Computed values

Cr(La) in hexagonal lanthanum(III) oxide (P-3m1, trigonal) (charge +1, spin 1, about C3v symmetry, nucleus: Cr with 4 O at 1.77 to 1.82 Å, part of the defect and with the most spin) was studied in HSE06 hybrid DFT (remark: transition-metal guests' couplings missed their lab check; the orbital term is left out, and may be large), where its ⁵³Cr isotropic HFCC a_iso equals 24.7 MHz and its b(⁵³Cr) (hyperfine convention A∥ = a_iso + 2b) equals -11.5 MHz.
Cr(Al) in wurtzite aluminum nitride (P63mc, hexagonal) (charge -2, spin 5/2, about C3v symmetry, nucleus: Cr with 4 N at 2.13 to 2.15 Å, part of the defect and with the most spin) was studied in HSE06 hybrid DFT (remark: transition-metal guests' couplings missed their lab check; the orbital term is left out, and may be large), where its ⁵³Cr isotropic HFCC a_iso equals 19.6 MHz and its b(⁵³Cr) (hyperfine convention A∥ = a_iso + 2b) equals -0.13 MHz.